Calculated properties

1. the reaction CO* → C* + O* on Ir(211) precovered with 9.1 CO per nm², 1.09 nm² cell: harmonic transition-state theory on r2SCAN+rVV10//rev-vdW-DF2 (remark: the same calculation in rev-vdW-DF2 missed its lab check on clean surfaces' barriers) base-10 logarithm of the forward reaction rate constant in s⁻¹ at 200 °C -17.0, base-10 logarithm of the forward reaction rate constant in s⁻¹ at 300 °C -11.8, base-10 logarithm of the forward reaction rate constant in s⁻¹ at 400 °C -8.2, log10 k_b (s⁻¹ per site, unit coverages) at 300 °C 2.6, log10 of the reactive sticking coefficient at 300 °C, neglecting site blocking by the layer -12.4
2. reaction MoO2(acac)2* → MoO2(acac)* + acac* on Mo(321), acac: acetylacetonate: harmonic transition-state theory on RPBE//rev-vdW-DF2 (remark: the barrier may be far too high, as the path may not begin at the reactant's lowest pose; no saddle, as the path falls straight to the products) base-10 logarithm of the forward reaction rate constant in s⁻¹ at 200 °C 13.0, base-10 logarithm of the forward reaction rate constant in s⁻¹ at 300 °C 13.1, base-10 logarithm of the forward reaction rate constant in s⁻¹ at 400 °C 13.1, log10 k_b (s⁻¹ per site, unit coverages) at 300 °C 1.0
3. reaction CuI* + Al* → AlI* + Cu* on Al/Cu-terminated θ-CuAl2(101): harmonic transition-state theory on RPBE//rev-vdW-DF2 log10 of the forward rate coefficient in s⁻¹ per surface site at 200 °C, for unit coverages of the reactants 9.7, log10 of the forward rate coefficient in s⁻¹ per surface site at 300 °C, for unit coverages of the reactants 10.2, log10 of the forward rate coefficient in s⁻¹ per surface site at 400 °C, for unit coverages of the reactants 10.5, log10 k_b (s⁻¹ per site, unit coverages) at 300 °C 8.9
4. reaction Rh(MeCp)(chd)* + O* → Rh(cyclo[CH2CHCHCHCHCH])(MeCp)* + OH* on Rh(100), chd: 1,3-cyclohexadiene: harmonic transition-state theory on RPBE//rev-vdW-DF2 (remark: an adsorbed state has a lower form, perhaps behind a barrier; a lower minimum lies just before the saddle) log10 of the forward rate coefficient in s⁻¹ per surface site at 200 °C, for unit coverages of the reactants 12.8, log10 of the forward rate coefficient in s⁻¹ per surface site at 300 °C, for unit coverages of the reactants 12.7, log10 of the forward rate coefficient in s⁻¹ per surface site at 400 °C, for unit coverages of the reactants 12.7
5. reaction Hf(NH2)(Cp)* → HfCp(NH)* + H* on Hf/N-terminated HfN(100): harmonic transition-state theory on rev-vdW-DF2 (remark: this method missed its lab check on barriers; the barrier may be too low, as DFT didn't follow the whole path) base-10 logarithm of the forward reaction rate constant in s⁻¹ at 200 °C 6.6, base-10 logarithm of the forward reaction rate constant in s⁻¹ at 300 °C 7.7, base-10 logarithm of the forward reaction rate constant in s⁻¹ at 400 °C 8.5, log10 k_b (s⁻¹ per site, unit coverages) at 300 °C 4.3
6. the reaction SiCl3* → SiCl2* + Cl* on Ni-terminated δ-Ni2Si(100) (axes b < a < c) precovered with 13.4 Si per nm², 1.05 nm² cell: harmonic transition-state theory on rev-vdW-DF2 (remark: this method missed its lab check on clean surfaces' barriers; the surface itself rearranges; the barrier may be too high, as the path starts above the reactants' lowest state; the saddle has no imaginary mode on a rigid slab) base-10 logarithm of the forward reaction rate constant in s⁻¹ at 200 °C 6.3, base-10 logarithm of the forward reaction rate constant in s⁻¹ at 300 °C 7.3, base-10 logarithm of the forward reaction rate constant in s⁻¹ at 400 °C 8.1
7. the reaction SiH3Cl* → SiH2Cl* + H* on Si-terminated tetragonal MoSi2(112) precovered with 4.0 PF3 per nm², 1.24 nm² cell: harmonic transition-state theory on rev-vdW-DF2 (remark: this method missed its lab check on clean surfaces' barriers; an adsorbed state may be short-lived; the layer has a lower arrangement that the search missed; the search may have missed a lower arrangement of the layer) base-10 logarithm of the forward reaction rate constant in s⁻¹ at 200 °C 6.6, base-10 logarithm of the forward reaction rate constant in s⁻¹ at 300 °C 7.4, base-10 logarithm of the forward reaction rate constant in s⁻¹ at 400 °C 8.0
8. the reaction Al(CH3)F2* → AlF2* + CH3* on Al/Ru-terminated RuAl(110): harmonic transition-state theory on RPBE//rev-vdW-DF2 base-10 logarithm of the forward reaction rate constant in s⁻¹ at 200 °C 12.2, base-10 logarithm of the forward reaction rate constant in s⁻¹ at 300 °C 12.3, base-10 logarithm of the forward reaction rate constant in s⁻¹ at 400 °C 12.3, log10 k_b (s⁻¹ per site, unit coverages) at 300 °C 11.9, log10 of the reactive sticking probability at 300 °C 0.0
9. the reaction CHNC* → CH* + CN* on Pt(111): harmonic transition-state theory on r2SCAN+rVV10//rev-vdW-DF2 (remark: the same calculation in rev-vdW-DF2 missed its lab check on barriers) base-10 logarithm of the forward reaction rate constant in s⁻¹ at 200 °C 5.0, base-10 logarithm of the forward reaction rate constant in s⁻¹ at 300 °C 6.5, base-10 logarithm of the forward reaction rate constant in s⁻¹ at 400 °C 7.5, log10 k_b (s⁻¹ per site, unit coverages) at 300 °C 0.0
10. the reaction SiH(CH3)3* → SiH(CH3)2* + CH3* on Ru(0001) precovered with 11.8 F per nm², 1.02 nm² cell: harmonic transition-state theory on rev-vdW-DF2 (remark: this method missed its lab check on clean surfaces' barriers; only an estimate, as no saddle converged; may be too fast, as any rise to the separated fragments isn't counted) base-10 logarithm of the forward reaction rate constant in s⁻¹ at 200 °C -8.6, base-10 logarithm of the forward reaction rate constant in s⁻¹ at 300 °C -5.1, base-10 logarithm of the forward reaction rate constant in s⁻¹ at 400 °C -2.7, log10 of the reactive sticking coefficient at 300 °C, neglecting site blocking by the layer -14.9
11. F transfer from adsorbed SiF4 to the Si/Ti-terminated C54-TiSi2(131) surface (unit cell with a < b < c) to give SiF3* and F*: harmonic transition-state theory on optB88-vdW//rev-vdW-DF2 (remark: the same calculation in rev-vdW-DF2 missed its lab check on barriers; DFT didn't follow the whole path) base-10 logarithm of the forward reaction rate constant in s⁻¹ at 200 °C 10.2, base-10 logarithm of the forward reaction rate constant in s⁻¹ at 300 °C 10.5, base-10 logarithm of the forward reaction rate constant in s⁻¹ at 400 °C 10.8, log10 k_b (s⁻¹ per site, unit coverages) at 300 °C -1.4, log10 of the reactive sticking probability at 300 °C -0.2
12. reaction of adsorbed ScI3 with adsorbed hydrogen to form adsorbed ScI2 and adsorbed HI on Al/Sc-terminated Al3Sc(111) carrying 10.3 preadsorbed H atoms per nm², surface cell area 1.16 nm²: harmonic transition-state theory on optB88-vdW//rev-vdW-DF2 (remark: the same calculation in rev-vdW-DF2 missed its lab check on clean surfaces' barriers; the path's real top is probably higher; only an estimate, as no saddle converged; may be too fast, as any rise to the separated fragments isn't counted) log10 of the forward rate coefficient in s⁻¹ per surface site at 200 °C, for unit coverages of the reactants -11.8, log10 of the forward rate coefficient in s⁻¹ per surface site at 300 °C, for unit coverages of the reactants -7.2, log10 of the forward rate coefficient in s⁻¹ per surface site at 400 °C, for unit coverages of the reactants -3.9